DFT results

Formula, Space group, Case, Functional, Density of states within about 0.2 eV of the Fermi level [states/eV per atom], Mean Fermi velocity [10⁵ m/s], Energy relative to the unstrained cell [meV/atom], "Uniaxial stress, positive in tension [GPa]"
TiHfCN, #160, -0.5% uniaxial strain along [11-20], PBE, 0.309, 6.445, 0.390, -2.216